Simulation summary

ZnBe4S2Se3 [Imm2]; rVV10 (remark: doubtful); hole mass (harmonic mean over directions): 0.490 m_e
MgPbSSe [C2/m, no. 12]; DFT (PBEsol); hole mass (harmonic mean over directions): 0.655 m_e; shear modulus (Hill average): 30.91 GPa; Young's modulus (Hill average): 79.53 GPa; Poisson's ratio (Hill average): 0.286; longitudinal speed of sound in a polycrystal: 4.076 km/s